DFT results

When the close-packed B-type step (triangular microfacet) on the (111) surface of Cu (Fm$\bar{3}$m) (1 ML high, unreconstructed) is calculated with r²SCAN+rVV10 on rescaled PBEsol geometries (remark: not checked against measurements; not resolved from the numerical error), the prefactor A of the repulsive energy per unit length A/w² between steps a distance w apart is 171 meV Å.

When the B step (close-packed, with a triangular microfacet) on the (111) surface of Ni (Fm-3m) (unreconstructed, one layer high) is calculated with PBEsol (remark: not checked against measurements; fitted to a few narrow terraces), the prefactor A of the repulsive energy per unit length A/w² between steps a distance w apart is 108 meV Å.

When the open step (edge ∥ [11$\bar{2}$]) on the (111) surface (Ti termination) of NTi (Fm$\bar{3}$m) (1 ML high, unreconstructed) is calculated with LDA on rescaled PBEsol geometries (remark: not checked against measurements; the unreconstructed terrace may be unstable against steps; fitted to a few narrow terraces), the prefactor A of the repulsive energy per unit length A/w² between steps a distance w apart is 635 meV Å.

When the surface step with line direction [001] on the (110) plane of MoSi$_{2}$ (C11b structure, unreconstructed, one layer high) is calculated with RPBE on rescaled PBEsol geometries (remark: not checked against measurements; fitted to a few narrow terraces), the prefactor A of the repulsive energy per unit length A/w² between steps a distance w apart is 627 meV Å.